Compound  Symmetry  Theory  Elastic Debye temperature [K]
ZrMoNiSi₃  Amm2  HSE06  487.2